Simulation summary

r2SCAN+rVV10 run on (001) surface of monoclinic WO3, bare at first, after ligand exchange of 5.5 O per nm² at a ratio of 2 Br per O, lateral cell area of 1.08 nm² (remark: a rebuilt layer, which a real surface needn't reach) finished: number of broken back bonds in the cell = 8
r2SCAN+rVV10 run on initially clean W(100) after adsorption of 15.0 F atoms per nm², lateral cell area of 0.80 nm² (remark: r2SCAN+rVV10's magnetism here may be an artefact) finished: number of broken back bonds in the cell = 0
r2SCAN+rVV10 run on initially clean anatase TiO2(001) after adsorption of 5.5 HF/nm², lateral cell area of 1.28 nm² (remark: a rebuilt layer, which a real surface needn't reach; the starting surface has a lower form) finished: number of broken back bonds in the cell = 5
r2SCAN+rVV10 run on initially bare rutile SnO2(110), after adsorbing 4.7 H per nm², 1.29 nm² cell (remark: a rebuilt layer, which a real surface needn't reach; electrons probably enter the slab's conduction band, so it's sensitive to the cell and method; sensitive to the slab's thickness) finished: number of broken back bonds in the cell = 3